DFT results

When CH2NH adsorbed on Mo/Si-terminated tetragonal MoSi2(110) is calculated with rev-vdW-DF2, the d_N–H of the adsorbed species is 1.03 angstrom.

When the reaction BC* → B* + C* on Si-terminated NiSi2(111) is calculated with harmonic transition-state theory on rev-vdW-DF2 (remark: this method missed its lab check on barriers; a lower minimum than the products' lies just after the saddle), the log10 of the reverse rate constant in s⁻¹ at 300 °C, per site at unit coverages is 8.3.

We ran scalar-relativistic r2SCAN on an isolated pair of neutral F and Lu atoms (lowest electronic state found, classical scattering by the repulsive part of the potential, by centre-of-mass energy) (remark: not checked against measurements) and found that its momentum-transfer cross section at 100 eV is 2.87 Å², its momentum-transfer cross section at 300 eV is 1.78 Å², its momentum-transfer cross section at 1000 eV is 0.948 Å² and its momentum-transfer cross section at 3000 eV is 0.468 Å².

When wurtzite Ga0.75Sc0.25N containing 16.7 at.% lanthanum relative to total cations (stress-free, one quasi-random Ga28Sc12La8N48 cell) is calculated with LDA (remark: not checked against measurements), the static dielectric constant perpendicular to c at fixed strain is 14.34 and the c-axis static dielectric constant, strain-clamped is 17.61.

When V2GaC in P63/mmc ((11-20) top surface, current in that plane and perpendicular to [1-100], single crystal with fully diffuse surfaces) is calculated with r2SCAN + a Boltzmann size-effect model (remark: not checked against measurements; its bulk resistivity comes from a calculation that missed its lab check), the resistivity of a 5 nm wide square wire at 295 K is 82.8 micro-ohm cm, the resistivity of a 10 nm wide square wire at 295 K is 62.5 micro-ohm cm and the resistivity of a 20 nm wide square wire at 295 K is 52.0 micro-ohm cm.

We ran rev-vdW-DF2 on an adlayer of atomic F on Cu(111) (0.9 nm² cell) and found that its φ (coverage 8.9 nm⁻²) is 7.08 eV, its average QTAIM (Bader) charge per adsorbate at 8.9 nm⁻² is -0.65 e, its φ (coverage 11.1 nm⁻²) is 7.68 eV, its average QTAIM (Bader) charge per adsorbate at 11.1 nm⁻² is -0.63 e, its φ (coverage 13.3 nm⁻²) is 8.25 eV and its average QTAIM (Bader) charge per adsorbate at 13.3 nm⁻² is -0.62 e.

We ran PBEsol on HSE06 geometries on a vacancy of Ga next to interstitial F in wurtzite GaN in P63mc (charge -1, spin 1/2, about C1 symmetry, nucleus: Ga with 4 N at 1.94 to 1.95 Å, 4.69 Å from the atom with the most spin) and found that its e²qQ/h for ⁶⁹Ga is 2.77 MHz and its Voronoi spin population of the atom is 0.003 electrons.

We ran r²SCAN on a free-standing 1.76 nm thick (11-20) film of Ru in P63/mmc (13 atomic layers, 300 K, current along [1-100]) (remark: not checked against measurements; magnetic here, unlike the bulk, perhaps spuriously; functionals differ widely on its moments) and found that its ballistic conductance normalised to width is 18.2 G₀/nm, its ballistic electrical conductance divided by cross-section area is 0.803 ×10¹⁵ S/m², its conductance per unit cross section relative to bulk in the ballistic limit is 0.571, its CRTA conductivity divided by the bulk value at identical τ is 0.268 and its majority-spin fraction of the ballistic conductance is 53 %.

When the reaction O-H* + Hf(MeCp)2Me(OMe) → O-Hf(MeCp)2Me* + MeOH (Hf(MeCp)2Me(OMe) = methoxo(methyl)bis(methylcyclopentadienyl)hafnium) at a full inhibitor layer of bis(dimethylamino)dimethylsilane (bound by SiMe2(NMe2)2 + H* → SiC4H12N* + C2H7N; 2.1 per nm²), less one molecule per cell, on a-SiO2 slab with 4.1 surface OH per nm² (1.45 nm² cell, gas at 10 Pa) is calculated with transition-state theory on rev-vdW-DF2//r2SCAN+rVV10 (remark: not checked against measurements; one patch of a glass that a learned potential made; the reference layer relaxed to a lower form; the slab has a lower form; with estimated vibrations), the E_a(from adsorbed state, 250 °C) in the Arrhenius rate law is 0.81 eV, the log10 of the rate constant from the adsorbed state in s⁻¹ at 250 °C is 3.3, the log10 of the reverse rate constant in s⁻¹ at 250 °C is 12.0 and the log10 of the reactive sticking coefficient at 250 °C is -8.3.

We ran CCSD(T)//ωB97X-D3(BJ) on the GaH + Br⁻ channel of DEA to gaseous GaHBr (remark: not checked against measurements) and found that its thermochemical threshold at 0 K is -0.99 eV.

We ran ωB97X-D3(BJ) on gaseous RhH(CH2CHCH2)I(CO) and found that its total dipole moment is 5.46 D.

When the gas-phase dissociative electron attachment e⁻ + V(SH)2 → V(SH) + SH⁻ is calculated with CCSD(T)//ωB97X-D3(BJ) (remark: not checked against measurements), the thermochemical threshold at 0 K is 1.31 eV.

When a Zn atom (bonded to 4 O; 3.76 Å from the defect) at an O vacancy (charge 0; the missing O was bonded to 2 Ga and 1 Zn; nearest metals Ga at 1.3 Å, Zn at 1.9 Å, Ga at 2.5 Å, Ga at 3.1 Å and Zn at 3.4 Å) in am-InGaZnO4 is calculated with r²SCAN (remark: such values missed their lab check; a learned potential made the glass; the sign means little, as η is near 1), the C_Q (e²qQ/h) of ⁶⁷Zn is 23.6 MHz and the η (EFG) is 0.98.

We ran rev-vdW-DF2//r2SCAN+rVV10 on the reaction O-H* + Hf(NEtMe)4 → O-Hf(NEtMe)3* + HNEtMe (first ligand exchange) on hydroxylated hexagonal La2O3(0001) (10.0 OH nm⁻²) (1.20 nm² cell) (remark: r2SCAN+rVV10 missed its lab check on barriers; crowded by its periodic images) and found that its forward reaction barrier from the adsorbed state is 0.25 eV, its TS energy vs. separated reactants is -1.26 eV and its activation energy of the reverse reaction starting from the adsorbed products is 1.14 eV.

When CCHCH(C)O(ads) → CCHO(ads) + CHC(ads) on Ir(211) is calculated with r2SCAN+rVV10//rev-vdW-DF2 (remark: not checked against measurements), the reaction energy for separately adsorbed reactants and products is -1.05 eV.

When a C atom (in C2H5S; bonded to 3 H and C) of reacted EtSH (split into C2H5S (on Rh) and H (on Rh)) on bare Rh(111) slab (coverage 1.01 per nm²) is calculated with PBEsol ΔSCF on r2SCAN+rVV10 geometries (remark: not checked against measurements; other products may be lower), the core-level C 1s binding-energy shift (relative to C bonded to 3 H and C in gaseous EtSH, after adding the adsorbate-free surface's work function) is -0.83 eV.

When a rhodium-for-aluminum substitution in α-Al2O3 in R-3c (neutral, averaged over directions) is calculated with r2SCAN + T-matrix and Boltzmann transport (remark: this method missed its lab check), the defect concentration n_d that lowers κ_L by 10% at 300 K is 3.7e+19 per cm³ and the defect concentration n_d that lowers κ_L by 50% at 300 K is 6.2e+20 per cm³.

When one impact of a neutral 4 eV Xe atom on adsorbate-free Pt(111) (incident at 45° from the normal, on a line that passes 1.84 Å from Pt at the top and 1.91 Å from Pt at the top, slab at 0 K, depths below the host's highest atom, negative above it) is calculated with r2SCAN molecular dynamics (remark: one trajectory, not a mean), the distance from the projectile to the nearest atom at 142.7 fs is 2.38 angstrom, the distance from the projectile to the nearest atom at 172.7 fs is 2.65 angstrom, the distance from the projectile to the nearest atom at 244.7 fs is 2.84 angstrom, the distance from the projectile to the nearest atom at 316.7 fs is 3.53 angstrom, the distance from the projectile to the nearest atom at 388.7 fs is 4.10 angstrom and the distance from the projectile to the nearest atom at 460.7 fs is 4.75 angstrom.

We ran r2SCAN-D4//ωB97X-D3(BJ) on the gas-phase ion-pair formation e⁻ + Ge(OH)(Me-amd) → Ge(Me-amd)⁺ + OH⁻ + e⁻ (Me-amd: N,N'-dimethylacetamidinato) (remark: not checked against measurements) and found that its thermochemical threshold at 0 K is 8.26 eV.

When the reaction CH2CH* → CH2* + CH* on Si-terminated TiSi(210) (axes b < c < a) is calculated with r2SCAN+rVV10//rev-vdW-DF2 (remark: the same calculation in rev-vdW-DF2 missed its lab check), the E_TS − E_IS, with the adsorbed reactant as initial state is 1.58 eV.

When a two-layer stack of SnS2 over GaSe in parallel orientation with interlayer slip from AbbA BcA to AbbA CaB (sites lettered from the bottom, anions in capitals, strained to a common lattice) is calculated with r2SCAN+rVV10 (remark: not checked against measurements), the lattice const. is 3.704 angstrom, the in-plane biaxial strain of the GaSe layer is -1.26 %, the in-plane biaxial strain of the SnS2 layer is 1.33 %, the change in the electrostatic potential offset (upper vacuum plateau minus lower) is 58.1 mV, the switchable 2D polarization (half the absolute change in out-of-plane dipole moment per unit area) is 0.257 pC/m and the interlayer binding energy (in AbbA BcA stacking) is 15.36 meV/Å².

When a boron-for-indium substitution in InAs is calculated with DD-RSH-CAM (remark: this method missed its lab check), the only stable charge state is 0.00 e.

We ran r2SCAN+rVV10 on the polar o-phase of HfO2 (Pca2_1) with Sn substituting 3.12% of the cations and 1.56% of the O sites left vacant without charge compensation (stress-free, one quasi-random Hf31SnO63 cell, uniform polarization reversal with the polar and spacer layers swapping roles) (remark: this method missed its lab check; another path to the same state is lower; real films switch at far lower fields) and found that its forward-switching intrinsic E_c, from the steepest gradient of the energy–polarization path is 16.3 MV/cm and its homogeneous-switching coercive field from the path's steepest slope, backward is 14.0 MV/cm.

We ran r²SCAN on the Σ3 (111)[1-10] symmetric tilt grain boundary in rock-salt MgO (remark: not checked against measurements) and found that its work of separation W_sep to relaxed, clean crystal surfaces is 10.80 J/m² and its bulk W_sep on the GB planes is 11.49 J/m².